DFT results

Compound & System & Functional & Remark & Si-I distance at the transition state (a bond that the reaction forms) [Å] & Si-Si distance at the transition state (a bond that the reaction breaks) [Å] & Lower bound on the transition state's imaginary frequency [cm-1] \\
\hline
Si(111) with one H on each top Si atom & etch step (*Si)SiI3 + I(g) → *Si• + SiI4(g) (I• breaking the last Si-Si back bond; once the site has reacted with 2 HI), surface area of 1.15 nm² per cell & r²SCAN+rVV10 & its electronic state is in doubt; other bonds change too & 3.01 & 2.80 & 297 \\